formula	symmetry	functional	result
Y8CoIr3Pd2	Pm, No. 6	r2SCAN meta-GGA	average distance from Ir to its 8 nearest neighbors 2.955 Å; average distance from Co to its 8 nearest neighbors 2.932 Å
CoCu3Al6	P3m1, No. 156	AM05	DOS near E_F (about ±0.4 eV) 0.208 states/eV per atom